First-principles data

With HSE, we obtain for a manganese-for-silicon substitution (Mn_Si) in beta-silicon nitride [P6_3/m] (charge -1, spin 2, about Cs symmetry, nucleus: N with 2 Si at 1.69 Å and 1 Mn at 1.89 Å, 1.89 Å from the atom with the most spin) a smallest-magnitude principal value of the ¹⁴N hyperfine tensor of -1.13 MHz, a ¹⁴N A-tensor eigenvalue of intermediate magnitude of 1.21 MHz, a principal ¹⁴N hyperfine coupling constant of largest magnitude of -2.28 MHz and a core-polarization contribution to the ¹⁴N isotropic hyperfine coupling constant of -0.28 MHz.